DFT results

Crystal  Symmetry  Theory  E<sub>f</sub> [eV/atom]
Na<sub>6</sub>HfF<sub>12</sub>  P-1, #2  r2SCAN  -2.9
YCuSi<sub>3</sub>  P2/m, #10  r2SCAN  -0.5